Calculated properties

* CaMg6La (P-6m2): hybrid DFT (HSE06) theoretical band gap 0.00 eV
* PtNiGe2 (Pmc21): DFT (r2SCAN) electron-phonon coupling strength λ 0.274, mean free path l_e of conduction electrons at 300 K 9.605 nm